When Bi8CoRh2Zn (space group No. 139) is calculated with PET-OMat-S (machine-learned potential), the elastic modulus C44 is 13.16 GPa, the ν (Hill average) is 0.367, the aggregate compressional wave velocity V_P is 2.948 km/s, the aggregate shear-wave velocity V_S is 1.353 km/s and the Debye temperature from elastic constants is 153.1 K. When Pd5AuBi (space group P4/mmm) is calculated with PBEsol+DMFT, the max. long-lived d moment (PM state) is 0.030 Bohr magnetons, the largest instantaneous d-shell magnetic moment is 0.654 Bohr magnetons and the m*/m_band is 1.042. We ran vdW-DF-cx on Br4Cl2LiRbTe (space group No. 5) (remark: doubtful) and found that its directionally averaged hole effective mass (harmonic mean) is 4.973 m_0. When La2MgO6Sn (space group No. 148) is calculated with GW (G0W0 from HSE06), the calculated lowest direct bandgap is 6.858 eV. We ran rVV10 on Br5ITi2 (space group No. 38) and found that its K_0 is 17 GPa. We ran GGA-PBEsol on Ba6SiGeO2 (space group P4/mmm) and found that its frequency of the lowest Γ-point optical mode (negative values denote imaginary frequencies) is 14.67 cm⁻¹. When GeS (orthorhombic, Pnma) is measured, the formation enthalpy is -69 kJ/mol. When GeS (germanium(II) sulfide) (space group No. 51) is calculated with r2SCAN+rVV10, the formation enthalpy is -0.30 eV atom⁻¹. We ran r²SCAN on V2WO8 (space group Cmm2) (-0.5% biaxial strain in the (001) plane) and found that its directionally averaged hole effective mass (harmonic mean) is 1.852 m_0, its strain energy is 0.748 meV per atom and its mean in-plane stress σ_∥ (positive = tensile) is -1.923 GPa. We ran HSE06+D3 on C8H4N2S2 (space group P21/c) and found that its calculated lowest direct bandgap is 3.889 eV and its directionally averaged hole effective mass (harmonic mean) is 2.925 m_0. We ran HSE06+D3(BJ) on Nb2S10Sn3 (space group No. 12) and found that its calculated lowest direct bandgap is 0.597 eV and its directionally averaged hole effective mass (harmonic mean) is 0.716 m_0. When F6KPd (space group No. 166) is calculated with vdW-DF3-opt1, the electronic density of states near the Fermi level (within about 0.2 eV) is 1.114 states/eV per atom. When MoPt (space group Pmma) (-0.5% uniaxial strain along [100]) is calculated with DFT-LDA, the electronic density of states near the Fermi level (within about 0.2 eV) is 0.757 states/eV per atom and the Fermi velocity averaged over the Fermi surface is 3.647 10⁵ m/s. We ran SevenNet-l3i5+D3(BJ) (machine-learned potential) on CuF6La (space group No. 166) and found that its frequency of the lowest Γ-point optical mode (negative values denote imaginary frequencies) is -71.47 cm⁻¹. When PdS (space group P63/mmc) is calculated with GGA-PBEsol (remark: doubtful), the Fermi velocity averaged over the Fermi surface is 3.551 10⁵ m/s. We ran GW (G0W0 from PBE) on CdS3Zn2 (space group No. 156) and found that its calculated E_gap is 2.42 eV. We ran BEEF-vdW on AlGa3Mg2Pt4 (space group No. 15) and found that its electronic density of states near the Fermi level (within about 0.4 eV) is 0.350 states/eV per atom. We ran SG4 on AuHgSc (space group No. 63) and found that its formation enthalpy is -0.61 eV atom⁻¹. We ran r²SCAN on LiNbSe3 (space group R-3) and found that its formation enthalpy is -0.99 eV atom⁻¹. We ran PBEsol+D3(BJ) on C10H6Br2AgI4N2 (space group No. 2) (remark: doubtful: a missing or small moment may come from starting with too little spin, or none) and found that its electronic density of states near the Fermi level (within about 0.4 eV) is 0.114 states/eV per atom. We ran rVV10 on Se2Te4W3 (space group No. 187) (on the lattice of V3Se2Te4) and found that its calculated E_gap is 0.20 eV. When BrLaNiO6 (space group No. 149) is calculated with HISS (remark: not the ground state; without LO-TO splitting), the maximum zone-center phonon frequency (no LO-TO splitting) is 765 cm⁻¹. We ran SCAN+rVV10 on B3W2 (space group No. 63) and found that its calculated E_gap is 0.00 eV. We ran PBEsol+DMFT on Ni9ScY2 (space group No. 166) (at 6 GPa) and found that its max. long-lived d moment (PM state) is 0.120 Bohr magnetons, its largest instantaneous d-shell magnetic moment is 1.013 Bohr magnetons and its m*/m_band is 1.500. When Rh3Co13 (space group Cmm2) (-2% biaxial strain in the (010) plane) is calculated with GGA-PBEsol, the electronic density of states near the Fermi level (within about 0.4 eV) is 1.174 states/eV per atom, the electron spin polarization in an energy window around E_F is -20.70 %, the maximum atom-resolved spin moment is 1.654 Bohr magnetons and the mean in-plane stress σ_∥ (positive = tensile) is -10.96 GPa. When PdV6W (space group No. 139) is calculated with r²SCAN, the K_0 is 219 GPa. When BrClCsO8Rb (space group No. 160) is calculated with SCAN, the optical transition energy (median) is 12.34 eV. When Cl2CrH4O2 (space group No. 12) (spins parallel) is calculated with WC, the net spin moment is 0.44 Bohr magnetons per atom. We ran GGA-PBEsol on GaB3N2P2 (space group Pm) and found that its formation enthalpy is -0.26 eV atom⁻¹. When Cu8AgAu (space group P2/m) is calculated with PET-OMat-S (machine-learned potential), the formation enthalpy is 0.06 eV atom⁻¹. We ran HSE on AlNaSe2 (space group No. 122) (-0.8% uniaxial strain along [110]) and found that its effective mass of electrons is 0.23 m_0. When Pb3S4Zn (space group No. 215) is calculated with GGA-PBEsol (remark: without LO-TO splitting), the maximum zone-center phonon frequency (no LO-TO splitting) is 274 cm⁻¹. We ran MACE-MPA-0 (machine-learned potential) on Cd2P2Yb (space group No. 164) and found that its K_0 is 62 GPa.